orthorhombic PtSc₄Ge₃ [Pmm2]
functional: DFT (r2SCAN)
volume: 19.2 Å³ per atom